formula  space group  method  calculated density [g/cm^3]  energy relative to competing phases [meV/atom]  cohesive energy per atom [eV/atom]
SnGaNO₄  Pmn2₁  r²SCAN+rVV10  5.03  52  4.82